Simulation summary

molybdenum monoarsenide (I4$_1$md)
functional: LDA
elastic constant C13: 158.7 GPa
elastic constant C33: 270.4 GPa
elastic constant C44: 86.25 GPa

lead zirconate titanate 50/50 (Imm2)
functional: PBEsol+U
hole mass (harmonic mean over directions): 0.504 m_e

InGa$_2$Al$_5$N$_8$ (P-42m), ε$_{biax}$ = -0.5% in the (001) plane
functional: PBE
remark: doubtful
hole mass (harmonic mean over directions): 0.558 m_e

CoSi (P63/mmc)
functional: r2SCAN
remark: doubtful: it includes the strain energy of another functional's geometry
energy of formation: 0.3 eV/atom
lab value: CoSi (P213): formation enthalpy = -100.4 kJ/mol, or -0.5203 eV/atom (298 K)